Rh(C2H4)2(acac) adsorbed on Rh(211) precovered with 1.7 acac per nm², 1.78 nm² cell, acac: acetylacetonate; r2SCAN+rVV10//rev-vdW-DF2 (remark: the same calculation in rev-vdW-DF2 missed its lab check on clean surfaces; the slab's lower magnetic state isn't used; it binds differently on the clean surface); change in adsorption energy from the clean surface (positive if weaker) 1.36 eV
CHOH adsorbed on Ru(0001) precovered with 1.9 chd per nm², 1.59 nm² cell, chd: 1,3-cyclohexadiene; r2SCAN+rVV10//rev-vdW-DF2 (remark: the same calculation in rev-vdW-DF2 missed its lab check on clean surfaces; an adsorbed state may be short-lived; the clean surface's cell may differ in width); change in adsorption energy from the clean surface (positive if weaker) 0.11 eV